Computed values

According to rev-vdW-DF2, the surface reaction CH2CHCC(ads) + O(ads) → CHCHCC(ads) + OH(ads) on Rh(100) (remark: this method missed its lab check) has an activation barrier from the separately adsorbed reactants of 1.34 eV.

At the r2SCAN+rVV10 level, OH adsorbed on the bare a-HfO2 surface (a = amorphous) (undissociated, 0.84 molecules/nm²) (remark: one small patch, and a learned potential made the glass) shows a net Bader charge on the adsorbate of -0.61 e, a vacuum level shift on adsorption of 0.33 eV and a magnitude of the adsorbate's Hirshfeld spin moment of 0.00 μB.

According to PBE0-D3(BJ)/SMD//B3LYP-D4, aqueous PAA/HF oxidation of the Si-H bond, with Si(SiH3)2(OH)-H as a cluster model of silicon (3 extra explicit H2O, preassociated etchant at 1 mol/L, multistep oxidation) (remark: this method missed its lab check; the change with temperature is unreliable) has a log10 of the Eyring rate per bond in s⁻¹ (80 °C, 1 mol/L of preassociated etchant) of -1.8.

According to PBEsol ΔSCF on HSE06 geometries, a Si atom (bonded to 4 Si at 2.33 to 2.35 Å; 2.6 Å from the defect's centre; 6.4 Å into the Si from the other interface) at interstitial H (charge -1; 8.9 Å into the Si from the interface) in a stack of SiO2 film on the Si(001) substrate (remark: atoms' shifts narrowly missed their lab check; one small model of the interface; the frozen core made Si's shifts 12% too large in test molecules) has a core-level Si 2p binding-energy shift (relative to the mean line inside the Si without the defect) of -0.50 eV, an initial-state part of the Si 2p shift (relative to the mean line inside the Si without the defect) of -0.48 eV and a final-state (screening) part of the Si 2p shift (relative to the mean line inside the Si without the defect) of -0.02 eV.

According to harmonic transition-state theory on optB88-vdW//rev-vdW-DF2, the reaction Ru(C6H6)(tmm)* + O* → Ru(cyclo[CCHCHCHCHCH])(tmm)* + OH* on Ru(0001) (tmm: trimethylenemethane) (remark: the same calculation in rev-vdW-DF2 missed its lab check on barriers; an adsorbate's ring lies on the surface, and has nearly left its metal) has a log10 of the backward rate constant in s⁻¹ (300 °C, per site at unit coverages) of -19.7.

At the HSE06 on r2SCAN geometries level, an O atom (bonded to 1 In, 1 Ga and 2 Zn; 2.76 Å from the defect) at interstitial H (charge -1; as H on metal; nearest metals Zn at 1.6 Å, In at 1.9 Å, Ga at 2.5 Å, Ga at 3.0 Å and Ga at 3.4 Å) in amorphous 1:1:2 indium-gallium-zinc oxide (remark: such values missed their lab check; a learned potential made the glass; usually not the lowest form at this charge; includes a lasting rearrangement of the glass) shows a quadrupole coupling C_Q of ¹⁷O of -2.43 MHz.

According to PBE0-D3(BJ) on r2SCAN+rVV10 geometries, one Ne atom in amorphous Zr2Al2O7 (at one cell's bottleneck, in a ring of 4 Al, 2 Zr and 6 O atoms, centred 1.69 Å from the nearest atom of the undisturbed glass, closest contact Ne to O 2.23 Å) (remark: not checked against measurements; a learned potential made the glass; bonds of the glass change) has a barrier to permeation (highest point of the easiest path through the glass, relative to the free gas) of 2.53 eV and a barrier to diffusion (highest point of the easiest path through the glass, relative to the lowest site) of 1.69 eV.

At the DFT (r2SCAN) level, an O atom (bonded to 3 In and 1 Zn; 3.37 Å from the defect) at an O vacancy holding one H (charge -1; as H on metal; the missing O was bonded to 3 In and 1 Zn; nearest metals In at 1.6 Å, In at 2.0 Å, Zn at 2.1 Å, In at 2.7 Å and In at 3.4 Å) in amorphous 5:1:3 indium-gallium-zinc oxide (remark: such values missed their lab check; a learned potential made the glass; it may ionize in a larger cell; metals trap two of the electrons, and in HSE06 such forms are almost never as stable as charge +1) shows a quadrupole coupling C_Q of ¹⁷O of -1.84 MHz and a field-gradient asymmetry η of 0.26.

At the r2SCAN+rVV10 level, the etch step (*Ge)GeBr3 + HBr(g) → *GeH + GeBr4(g) (HBr breaking the last Ge-Ge back bond; once the site has reacted with 2 Br2) on bromine-passivated Ge(100)-2×1 surface with one bromine atom on each dimer atom (in-plane cell area of 1.28 nm²) (remark: includes the strain of a crowded layer; other bonds change too; the saddle covers only a later part of the step) shows a Ge-Br distance at the transition state (a bond that the reaction forms) of 2.84 Å, a Ge-H distance at the transition state (a bond that the reaction forms) of 1.82 Å, a Br-H distance at the transition state (a bond that the reaction breaks) of 1.69 Å, a Ge-Ge distance at the transition state (a bond that the reaction breaks) of 5.48 Å and a lower bound on the transition state's imaginary frequency of 215 cm-1.

According to r2SCAN on HSE06 geometries, the C-W pair (C(O)–W(Hf)) in ordered Hf0.5Zr0.5O2 (Pc, monoclinic) (polar orthorhombic phase, Hf and Zr in alternate (001) planes, charge -1, spin 1/2, on the O site with 1 Hf and 2 Zr at a mean 2.11 Å, about C1 symmetry, nucleus: C with 1 W at 1.79 Å and 2 Zr at 2.15 to 2.22 Å, part of the defect, 1.79 Å from the atom with the most spin) has a net spin on the atom (in its Voronoi cell) of -0.062 electrons.

According to r2SCAN+rVV10, one H atom on free-standing monolayer 1H-WSe2 with two Se vacancies, one in each face and as close as they can be (remark: only between two bound sites, not for getting free) has a zero-point correction to the barrier to pass through the sheet from where it lands of 0.04 eV.

At the DD-r2SCAN level, the vacancy-H pair (V(Si)–H(i)) in zinc-blende Si0.5Ge0.5 (atomically ordered alloy, net magnetization 1 μB/cell (q = 0), 2 μB/cell (q = -1)) (remark: the spin is unsure; such barriers missed their lab check, and real ones can be far lower) shows a Marcus capture barrier (electron capture at charge 0) of 0.65 eV and a Marcus capture barrier (hole capture at charge -1) of 0.16 eV.

According to r2SCAN on r2SCAN+rVV10 geometries, a surface Si atom (bonded to O and 2 Si, and to F of the adsorbate; 0.7 Å below the adsorbate-free surface's top heavy atom) beside reacted SF4 (split into F2S (with no bond to the surface) and 2 × F (on Si)) on OH/H-terminated Si(100)-(2×1) (one of each per dimer, all OH on the same side of the dimer row) (adsorbed at an areal density of 0.85/nm²) (remark: the surface is metastable, as it has a lower form; other products may be lower) has a Bader charge of Si (ground state) of 1.61 e and a Bader charge of Si (with the core hole, counting its charge) of 1.03 e.

At the rev-vdW-DF2 level, the band of the O-H stretch of OH bonded to Ga (2 modes per cell) at the reacting site after the step O-H* + MoO2Cl2 → O-MoO2Cl* + HCl on GaAs(110) with 1 ML OH atop surface Ga and 1 ML H atop surface As (one per site) (simulation cell of 1.4 nm²) (remark: not checked against measurements; the product may have lower forms) shows an infrared intensity (per cell, field normal to the surface) of 35 km/mol.

At the LAK on r2SCAN geometries level, an O atom (bonded to 2 Ga and 1 Zn; 3.43 Å from the defect) at an O vacancy holding one H (charge +1; as H on metal; the missing O was bonded to 3 Ga; nearest metals Ga at 1.8 Å, Ga at 1.8 Å, Ga at 2.0 Å, Zn at 2.9 Å and Ga at 3.0 Å) in gallium zinc oxide (amorphous, 5 Ga per 1 Zn) (remark: such values missed their lab check; a learned potential made the glass) shows a quadrupole coupling C_Q of ¹⁷O of 4.67 MHz.

At the r2SCAN+rVV10 level, the reaction Ru(dmbd)(CO)3 → Ru(dmbd)(CO)2* + CO* (dissociative adsorption; dmbd = 2,3-dimethylbutadiene) on bare Al(111) (1.10 nm² cell) (remark: not checked against measurements; a bond of the adsorbed molecule has already changed) shows an adsorption energy before reaction (negative if bound) of -0.41 eV.

According to HSE06-D3(BJ) on r2SCAN+rVV10 geometries, a parallel bilayer of GaSe-type InS in AbbA AbbA stacking (stacking order: bottom → top, anions: uppercase) (remark: not checked against measurements; sensitive to the layer spacing, which this method didn't relax) has an energy relative to AbbA BccB stacking of 126.45 meV per unit cell.

According to RPBE on rescaled rev-vdW-DF2 geometries, O absorbed interstitially just beneath the CoSi(100) surface with Co/Si termination (4 O* per cell, areal density 5.1 nm⁻², weakest-binding one moved to its minimum-energy site in the first 2.15 Å under the surface, other O* staying adsorbed) (remark: the same calculation in rev-vdW-DF2 missed its lab check on pure metals) has an energy relative to O on the surface of 1.75 eV.

According to DFT-PBEsol, Ga-doped antipolar orthorhombic Pbca ZrO2 with 6.25% Ga on the cation sites and 1.56% charge-compensating O vacancies on the O sites (epitaxial constraint: polar phase (111), biaxial strain +2%, orientation of lowest energy for this phase, 1 SQS, Zr30Ga2O63) (remark: not checked against measurements) has a shortest edge of the pseudocubic cell of 5.060 Å, a middle edge of the pseudocubic cell of 5.110 Å and a longest edge of the pseudocubic cell of 5.267 Å.

According to r2SCAN with HSE06 band edges, a Pd interstitial in calcium fluoride (Fm-3m, cubic) (each chemical potential set to the energy per atom of the pure element) (remark: a lower state may be missing; not checked against measurements) has a formation energy with Fermi level in mid gap of 4.33 eV and a most stable charge with Fermi level in mid gap of 1 e.

According to DD-RSH-CAM, C on Al's site in GaAl3P4 (P-43m) (an ordered alloy) has a distance from the C atom to its nearest neighbour, P (charge +1) of 1.97 Å, a displacement of the C atom from the lattice site (charge +1) of 0.02 Å, a distance from the C atom to its nearest neighbour, P (charge 0) of 1.88 Å, a displacement of the C atom from the lattice site (charge 0) of 0.48 Å, a distance from the C atom to its nearest neighbour, P (charge -1) of 1.83 Å and a displacement of the C atom from the lattice site (charge -1) of 0.83 Å.

At the CCSD(T)//ωB97X-D3(BJ) level, the gas-phase dissociative ionization e⁻ + GaCpCl2 → GaCpCl + Cl⁺ + 2 e⁻ (remark: not checked against measurements) shows a thermochemical threshold energy at 0 K of 17.06 eV.

At the LC-ωPBE-D3(BJ)/SMD//B3LYP-D4 level, H3PO4-assisted hydrolysis of the Si–H bond of the silicon cluster model Si(SiH3)2(OH)-H in aqueous solution (microsolvated by 3 extra waters, 1 mol/L etchant, direct reaction without forming an adduct, not the most favorable path found) (remark: this method missed its lab check) shows a Gibbs energy barrier at 25 °C (largest rise from the reactants or any minimum reached first) of 106.5 kJ/mol.

At the PBEsol ΔSCF on r2SCAN+rVV10 geometries level, a Cl atom (bonded to Si; one of 4 alike) of intact adsorbed Si2Cl6 on clean AlN(10-10) (adsorbed at an areal density of 1.08/nm²) (remark: not checked against measurements; at best metastable, as a reacted form is lower) shows a core-level Cl 2p3/2 binding-energy shift (relative to Cl bonded to Si in gaseous Si2Cl6) of -0.63 eV.